* L10 PtHg, (210)-oriented surface: DFT-r2SCAN work function 4.63 eV
* CuAsS [Imm2, orthorhombic]: r2SCAN+rVV10 calculated band gap 0.00 eV
* ScCoAlB6 [Pmma, orthorhombic]: DFT-r2SCAN density 4.23 g/cm³, energy above competing phases 9 meV/atom, cohesive energy 5.94 eV/atom, states at Fermi level 0.16 per eV per atom
* KNaTa2Si4O14 [Pc, monoclinic], (120)-oriented surface: DFT-r2SCAN (remark: may be polar) surface energy 1.48 J/m2
* Bi7Te10I [P3m1, trigonal]: rev-vdW-DF2 density 7.46 g/cm³, energy above competing phases -2 meV/atom
* Ga5P3Se3 [Pmc21, orthorhombic]: r2SCAN+rVV10 shear modulus 37 GPa, Young's modulus 93 GPa
* TlSr2LaO4 [P4/mmm, tetragonal]: DFT-HSE06 calculated band gap 0.00 eV
* Zn3SeS2 [Cc, monoclinic]: DFT-r2SCAN bulk modulus 74 GPa
* Ba2SiSb4 [I-42d, tetragonal], temperature: 300, bands: hse06, carriers: electrons, doping: 19: r2SCAN's bands fitted to HSE06's (with spin-orbit coupling) band gap of the bands used, in HSE06 with spin-orbit coupling 0.52 eV
* Hf3MoAl2 [P-3m1, trigonal], (11-20)-oriented surface: DFT-r2SCAN work function 4.41 eV
* AgScSe2 [R-3m], (10-14) surface: DFT-r2SCAN ionization energy 5.29 eV
* Ti4SiN3 [P63/mmc, hexagonal]: DFT-r2SCAN phonon-limited resistivity at 300 K along the best direction in r2SCAN, with any correction for spin-orbit coupling 35.71 μΩ cm